compound & symmetry & case & theory & remark & equilibrium activation energy of diffusion by Hf vacancies, from its most stable site (Hf-rich) [eV] & equilibrium activation energy of diffusion by Hf vacancies, from its most stable site (B-rich) [eV] \\
\hline
HfB2 & P6/mmm & dissolved Ag, rich limits set by the pure elements or spontaneous vacancies, ignoring other compounds & RPBE on r2SCAN geometries & the same calculation in r2SCAN missed its lab check; may not be converged with the cell's size; this route is in doubt & 10.55 & 6.30 \\